DFT results

Si–H oxidation in Si(GeH3)3–H (SiGe cluster model) by H2O2(aq) (3 further explicit waters, etchant at 1 mol/L, an alternative to the lowest path found, one-step oxidation) was studied in PBE0-D3(BJ)/SMD//B3LYP-D4 (remark: this method missed its lab check), where its Gibbs energy barrier at 25 °C (largest rise from the reactants or any minimum reached first) equals 136.3 kJ/mol.

H in an interstitial position (H_i) in polar orthorhombic HfO2 (Pca21, #29) (net spin 1 μB at charge 0 and 0 μB at charge -1, in a metastable form at charge 0) was studied in DD-r²SCAN (remark: one charge is never the lowest (negative U); from an extrapolated curve; such barriers missed their lab check, and real ones can be far lower), where its classical capture barrier from the configuration-coordinate curves (electron capture at charge 0) equals 0.22 eV and its classical capture barrier from the configuration-coordinate curves (hole capture at charge -1) equals 0.30 eV.

adsorbed SiF3 on Si–Ti-terminated C54-TiSi2(131) (lattice constants ordered a < b < c) was studied in rev-vdW-DF2, where its shortest bond from adsorbate F to surface Ti equals 2.12 Å, its shortest bond from adsorbate Si to surface Si equals 2.47 Å, its shortest bond from adsorbate Si to surface Ti equals 2.82 Å and its longest F-Si bond length within the adsorbate equals 1.76 Å.

An O atom (bonded to 3 In and 1 Zn at 1.91 to 2.23 Å) in amorphous InGaZnO4 (cooled at 3 K/ps) (defect-free, quenched sample 8) was studied in HSE06 on r²SCAN geometries (remark: such values missed their lab check; a learned potential made the glass), where its quadrupole coupling C_Q of ¹⁷O equals 1.27 MHz.

Within r2SCAN meta-GGA, an O atom (neighbours Zn at 2.00 Å (which has 4 O), Zn at 2.03 Å (4 O), In at 2.08 Å (4 O), In at 2.20 Å (5 O); 2.93 Å from the defect) at an O vacancy (charge 0; the missing O was bonded to 2 In and 2 Zn; nearest metals Zn at 1.8 Å, In at 1.9 Å, Zn at 2.2 Å, In at 2.5 Å and In at 2.9 Å) in amorphous oxide with a metal composition of In:Ga:Zn = 2:1:2 (remark: such values missed their lab check; a learned potential made the glass; it may ionize in a larger cell) is found to have a quadrupole coupling C_Q of ¹⁷O of -2.38 MHz and a field-gradient asymmetry η of 0.88.

Within HISS, interstitial O in amorphous In-Ga oxide (In:Ga = 1:5) (mean over sites, Fermi level at the conduction band minimum, against ½O2) (remark: a learned potential made the glass; not checked against measurements, and a related check on crystals missed) is found to have a formation energy (charge 0) of 0.98 eV and a formation energy (charge -2) of -2.53 eV.

Tricarbonyl(cycloheptatriene)molybdenum adsorbed on a full inhibitor layer of acetylacetone (enol) (bound by Hacac + OH* → C5H7O2* + H2O; 3.6 per nm²) on OH-terminated amorphous Al2O3 (7.2 OH nm⁻²) (1.11 nm² cell) was studied in optB88-vdW//r²SCAN+rVV10 (remark: not checked against measurements; one patch of a glass that a learned potential made; the slab has a lower form), where its molecular adsorption energy (negative if bound) equals -0.85 eV.

Within HSE06 on r²SCAN geometries, a Zn atom (bonded to 4 O; 2.46 Å from the defect) at interstitial H (charge -1; as H on metal; nearest metals Zn at 1.7 Å, In at 1.8 Å, Zn at 2.5 Å, In at 2.8 Å and Zn at 3.3 Å) in In-Zn-O in the amorphous phase (In:Zn at. ratio 1:1) (remark: such values missed their lab check; a learned potential made the glass; usually not the lowest form at this charge; the sign means little, as η is near 1) is found to have a quadrupole coupling C_Q of ⁶⁷Zn of -19.1 MHz.

A Ni substitutional on Nb (Ni_Nb) in NbSi2 (P6222, #180) was studied in DFT (PBEsol) (remark: not checked against measurements), where its formation energy relative to that of Ni's most stable site (extreme Nb-rich limit, where a native defect costs no energy) equals 3.49 eV, its formation energy relative to that of Ni's most stable site (extreme Si-rich limit, where a native defect costs no energy) equals 0.00 eV and its formation energy relative to that of Ni's most stable site (chemical potentials midway between their two extremes) equals 0.22 eV.

Within ωB97M-V//ωB97X-D3(BJ), dissociative electron attachment to gas-phase Ni(CO)2(N2) producing Ni(CO)(N2)⁻ and CO (remark: not checked against measurements; the double hybrid and the other functionals disagree) is found to have a thermochemical threshold energy at 0 K of 0.91 eV.

Within PBEsol ΔSCF on r²SCAN+rVV10 geometries, a C atom (bonded to H and 2 C, and to 2 Mo of the surface; one of 4 alike) of intact adsorbed Ru(EtCp)2 on adsorbate-free Mo(110) (coverage 0.89 per nm²) (remark: its lab check passed, but had no case like this; partly dissociated, with a bond stretched by over 18%) is found to have a core-level C 1s binding energy (from the Fermi level, calibrated to one measured line) of 284.45 eV.

Within transition-state theory on rev-vdW-DF2//r²SCAN+rVV10, the reaction O-H* + Hf(NMe2)4 → O-Hf(NMe2)3* + HNMe2 (Hf(NMe2)4 = tetrakis(dimethylamido)hafnium) at a full inhibitor layer of trimethoxy(propyl)silane (bound by Si(nPr)(OMe)3 + H* → SiC5H13O2* + CH4O; 2.0 per nm²) on OH-terminated amorphous TiO2 (4.1 OH nm⁻²) (1.46 nm² cell, gas at 10 Pa) (remark: not checked against measurements; one patch of a glass that a learned potential made; other bonds change too; with estimated vibrations) is found to have a Arrhenius activation energy of desorption of the gaseous product (250 °C) of 0.58 eV and a log10 of the rate constant of desorption of the gaseous product in s⁻¹ (250 °C) of 12.4.

Within rev-vdW-DF2, the elementary step RuCl2(CO)* + * → RuCl(CO)* + Cl* on RuAl(100) with Al termination is found to have a Ru-Cl distance in the transition state (breaking bond) of 3.51 Å, a magnitude of the transition state's imaginary frequency (rigid slab) of 47 cm-1, a net Bader charge on the adsorbate in the transition state of -2.98 e and a zero-point correction to the forward barrier of -0.01 eV.

Within vdW-DF2, Ta(NMe2)5 adsorbed on bare Co(0001) (coverage 0.68 per nm², intact) (remark: the same calculation in r2SCAN+rVV10 missed its lab check) is found to have an adsorption energy (negative if bound) of -0.83 eV.

The removal of one surface atom as NH3(g) on pristine AlN(10-10) after adsorption of 4.3 HCl/nm² (0.93 nm² cell) was studied in r²SCAN+rVV10 (remark: not checked against measurements; an upper bound), where its removal energy (at the easiest site found, with any ligands taken from the surface) equals 6.43 eV.

One Xe atom in hydrogenated amorphous SiC with 42 atomic percent hydrogen (simulated as Si40C44H60) (at one cell's bottleneck, centred 1.04 Å from the nearest atom of the undisturbed glass, closest contact Xe to H 2.36 Å, at the transition state) was studied in r²SCAN+rVV10 (remark: the glass is a bond-switching model; the top is approximate, as no saddle converged), where its Bader charge of Xe equals 0.04 e, its largest displacement of an atom of the glass equals 1.59 Å and its strain energy of the glass equals 2.52 eV.